When Cs2CaCdBi2 (P-4m2) is calculated with DFT (PBEsol), the shear modulus (Hill average) is 9.15 GPa, the Young's modulus (Hill average) is 23.44 GPa, the elastic constant C11 is 37.11 GPa, the elastic constant C12 is 8.43 GPa and the elastic constant C13 is 11.35 GPa.

When In$_{3}$Ni$_{2}$Zr (P6/mmm) is calculated with DFT (r2SCAN), the density of states within about 0.2 eV of the Fermi level is 0.500 states/eV per atom, the Drude plasma energy (mean over directions) is 4.077 eV, the Drude plasma energy (in the basal plane) is 4.110 eV, the Drude plasma energy (along c) is 4.011 eV, the resistivity times mean free path, ρλ (mean over directions) is 15.23 10⁻¹⁶ Ω m² and the resistivity times mean free path, ρλ (in the basal plane) is 14.44 10⁻¹⁶ Ω m².

We ran DFT (LDA) on CNRu$_{2}$W$_{2}$ (Imm2) and found that its density of states within about 0.2 eV of the Fermi level is 0.643 states/eV per atom.

We ran PET-OMat-S (machine-learned potential) on NbTa$_{2}$ (P4/nmm) and found that its bulk modulus is 181 GPa.